DFT results

Compound	System	Functional	Remark	Decades of uptake selectivity, oxidised Cu over SiOCH, at 250 °C	Decades of uptake selectivity, oxidised Cu over SiOCH, at 350 °C
Cu with native oxide, represented by Cu2O(100) bearing 5.6 bridging OH/nm², compared to SiOCH-like methylated a-SiO2 bearing 2.8 Si-CH3/nm² and 1.4 OH/nm²	initial uptake of bis(ethylcyclopentadienyl)ruthenium with no inhibitor, precursor pressure of 10 Pa	transition-state theory on rev-vdW-DF2//r2SCAN+rVV10 (no better than guessing on published processes)	this method missed its lab check on sticking probabilities; first steps on ideal surfaces, not a film's selectivity; one patch of a glass that a learned potential made; the slab may have a lower form; this approach missed its lab check on selectivity; uptake on SiOCH may be too high; uptake on oxidised Cu may be too high	7.1	5.4